{"formula": "near-interface Si dangling bond (back bonds: 2 Si, 1 O) in a HfO2/SiO2/Si(001) stack", "case": "0.5 Å into the Si from interface 4, the lower (001) face of Si against SiO2, total charge 0, reaction: Si-H + HCl → Si-Cl + H2", "xc": "r2SCAN+rVV10", "remark": "one path at one site in one model; not checked against measurements", "initial-state energy EIS referenced to the isolated neutral passivated dangling bond and HCl(g) [eV]": -0.71, "saddle-point energy measured from the neutral passivated site and a gas-phase HCl molecule at infinite separation [eV]": 0.21, "energy of the final state with respect to the neutral passivated site alone and a free HCl molecule [eV]": -1.01, "ΔE_rxn (separated reactants → separated products) [eV]": -1.08}
{"formula": "a Si dangling bond (backed by three C) near the interface of SiO2 on the polar faces of 4H-SiC", "case": "0.8 Å into the 4H-SiC from interface 1, the Si face, (0001), of 4H-SiC against SiO2, total charge 0, reaction: Si-H + HCl → Si-Cl + H2", "xc": "r2SCAN", "remark": "one path at one site in one model; not checked against measurements", "initial-state energy EIS referenced to the isolated neutral passivated dangling bond and HCl(g) [eV]": 0.44, "saddle-point energy measured from the neutral passivated site and a gas-phase HCl molecule at infinite separation [eV]": 1.86, "energy of the final state with respect to the neutral passivated site alone and a free HCl molecule [eV]": 0.64, "ΔE_rxn (separated reactants → separated products) [eV]": 0.57}
{"formula": "a Si dangling bond (backed by one Ge, one O and one Si) near the interface of HfO2/SiO2 on Si0.75Ge0.25(001) strained to Si", "case": "0.6 Å into the Si0.75Ge0.25 from interface 1, the upper (001) face of Si0.75Ge0.25 against SiO2, total charge 0, reaction: Si-H + HCl → Si-Cl + H2", "xc": "HSE06", "remark": "one path at one site in one model; not checked against measurements", "initial-state energy EIS referenced to the isolated neutral passivated dangling bond and HCl(g) [eV]": -0.49, "saddle-point energy measured from the neutral passivated site and a gas-phase HCl molecule at infinite separation [eV]": 2.12, "energy of the final state with respect to the neutral passivated site alone and a free HCl molecule [eV]": 0.07, "ΔE_rxn (separated reactants → separated products) [eV]": -0.24}
{"formula": "(001) silicon with a SiO2 overlayer", "case": "Si dangling bond (backed by three Si, a model of the Pb1 centre) near the interface, 0.6 Å into the Si from interface 2, total charge 0, reaction: Si-H + HCl → Si-Cl + H2", "xc": "HISS", "remark": "one path at one site in one model; not checked against measurements", "initial-state energy EIS referenced to the isolated neutral passivated dangling bond and HCl(g) [eV]": 0.83, "saddle-point energy measured from the neutral passivated site and a gas-phase HCl molecule at infinite separation [eV]": 2.06, "energy of the final state with respect to the neutral passivated site alone and a free HCl molecule [eV]": 0.24, "ΔE_rxn (separated reactants → separated products) [eV]": -0.18}
{"formula": "unsaturated bond on a Si atom bonded to three O atoms, close to the interface of SiO2 on Si0.75Ge0.25(001) strained to match Si", "case": "3.6 Å into the amorphous SiO2 from interface 2, total charge 0, reaction: Si-H + HCl → Si-Cl + H2", "xc": "HISS", "remark": "one path at one site in one model; not checked against measurements", "initial-state energy EIS referenced to the isolated neutral passivated dangling bond and HCl(g) [eV]": 0.06, "saddle-point energy measured from the neutral passivated site and a gas-phase HCl molecule at infinite separation [eV]": 1.91, "energy of the final state with respect to the neutral passivated site alone and a free HCl molecule [eV]": -0.34, "ΔE_rxn (separated reactants → separated products) [eV]": -0.68}